Crystal, Case, Functional, Remark, Onset of the O K-edge absorption (where the cross-section reaches 0.25 Mb) [eV], Centroid of the O K-edge absorption (over 528 to 548 eV) [eV], Peak energy of the O K-edge absorption (1st of 3 peaks) [eV], Peak energy of the O K-edge absorption (2nd of 3 peaks) [eV], Peak energy of the O K-edge absorption (3rd of 3 peaks) [eV]
amorphous InGaZnO4 of low density (5.24 g/cm³), "O atom (neighbours Ga at 1.94 Å (which has 5 O), Zn at 1.97 Å (4 O), Zn at 2.09 Å (4 O), In at 2.16 Å (5 O)), defect-free, quenched sample 1, 1 eV broadening, energy scale calibrated to ZnO's measured peak", r2SCAN with half a core hole, such values missed their lab check; a learned potential made the glass, 531.80, 539.13, 534.3, 537.2, 541.6